First-principles data

According to r2SCAN, La2Cu3Zn2 [Cmcm] has a states at the Fermi level of 0.64 per eV per atom.
According to r2SCAN, Li5Pd6Ge [Cmmm] has a plasma frequency of 4.96 eV, a rms Fermi velocity of 7.73 ×10⁵ m/s, a resistivity times mean free path of 16.5 ×10⁻¹⁶ Ω m², a lowest plasma frequency of 4.64 eV, a highest plasma frequency of 5.33 eV and a resistivity times mean free path along best axis of 14.9 ×10⁻¹⁶ Ω m².